Calculations on a (001) slab of BaPtP in P21/c with r2SCAN meta-GGA yield a specific surface energy of 0.7 J/m².
With r2SCAN, we obtain for 4H-SiC, doped with 10^20.5 cm⁻³ Al, grown at 1950 °C with anion share 1 a log₁₀ of the hole density in cm⁻³ of 20.50, an E_A − E_V of 0.160 eV and a supersaturation expressed as a chemical potential difference of 0.0705 eV.
Calculations on beta-PtO2 with r2SCAN meta-GGA yield a V/N of 11 Å³/atom.
Calculations on 10^20.56 cm⁻³ Zn-doped GaAs from growth at 1000 °C and anion share 0.6 with HSE (33% exact exchange) defect energies in mass action yield a log₁₀ of the hole density in cm⁻³ of 20.43, a log₁₀(compensating charge density/cm⁻³) of 19.56, a log₁₀(solubility/cm⁻³) of 20.30 and a supersaturation expressed as a chemical potential difference of 0.110 eV.
With r2SCAN meta-GGA, we obtain for Li5O2(OH) in Cm a magnetization M of 0.0 μB per atom.
Calculations on CaZrN2 in R-3m with r2SCAN meta-GGA yield a ΔH_f of -1.8 eV atom⁻¹.
Calculations on a (011) slab of BaLaRh2Si2 in Pmma with r2SCAN+rVV10 yield a work function Φ of 1.9 eV.
With B3LYP-D3(BJ), we obtain for SiMe(NMe2)3, 400 °C an energy of reaction on the oxide of -0.87 eV.
With r2SCAN+rVV10, we obtain for SrSnP in P4/nmm a magnetization M of 0.0 μB per atom.
With r2SCAN+rVV10, we obtain for LiCuO2 in C2/m a ρ of 4.66 g/cm3, an energy relative to the most stable decomposition products of 30 meV/atom and an E_coh of 4.15 eV atom⁻¹.
Calculations on α-Ta5Si3 with r2SCAN+rVV10 yield a calculated bandgap of 0.0 eV. Experiment gives it a band gap of 0 eV (metallic, no gap).
Calculations on PaOs3B in Pm-3m with r2SCAN meta-GGA yield a V/N of 15 Å³/atom.
Calculations on MgTa2O6 in P-31m with r2SCAN meta-GGA yield a ρ of 7.63 g/cm3, an energy relative to the most stable decomposition products of 92 meV/atom and an E_coh of 6.90 eV atom⁻¹.
With LDA, we obtain for CN grafted onto the C-polar (111) surface of 3C-SiC strained by +2.5% (remark: counted from the hydrogen-terminated face) an induced surface stress Δσ_s of -1.56 N/m.
With RPBE, we obtain for a (100) slab of NdCoC2 in Amm2 a DFT-RPBE N2 dissociation barrier starting from the gas-phase molecule of 2.40 eV, a dissociation barrier of adsorbed N2 (RPBE) of 2.91 eV, a RPBE transition-state energy for N2 dissociation of 2.40 eV, a RPBE E_ads(N2, molecular) of -0.50 eV and a final-state energy E_FS for N2 dissociation (adjacent fragments, RPBE) of 2.14 eV.
Calculations on a (0001) slab of CsTi2Se4 in R-3m with GGA-PBE yield a specific surface energy of 0.2 J/m².